Calculated properties

With r2SCAN molecular dynamics, we obtain for the recoil ejection of SiBr from the surface of initially bare Si(100), with buckled dimers (p(2×2)), then modified (added HBr: 1.7 per nm²) (kick along the outward normal to the group SiBr as a whole, which has 3 Si-Si bonds to the surface and whose Si lies 2.08 Å below the highest atom, 1.18 nm² cell at 0 K, one trajectory after a recoil of 18.89 eV) a local moment μ(SiBr) (within atomic spheres, t = 72.46 fs) of 0.00 μB, a local moment μ(SiBr) (within atomic spheres, t = 84.42 fs) of 0.13 μB, a local moment μ(SiBr) (within atomic spheres, t = 96.98 fs) of 0.15 μB, a local moment μ(SiBr) (within atomic spheres, t = 110.08 fs) of 0.16 μB and a local moment μ(SiBr) (within atomic spheres, t = 123.28 fs) of 0.17 μB.